DFT results

Q: What does r²SCAN+rVV10 give for the reaction O-SiH2(NEt2)* → O-SiH2(NHEt)* + CH2=CH2 (alkene elimination; following O-H* + SiH2(NEt2)2 → O-SiH2(NEt2)* + HNEt2; the grafted Si is bonded to one O of the surface) on α-cristobalite SiO2(101) with 4.9 single silanols per nm² (1.63 nm² cell)?
A: The net Bader charge of the reacting O atom at the saddle point is -1.51 e and the net Bader charge of the reacting N atom at the saddle point is -1.39 e.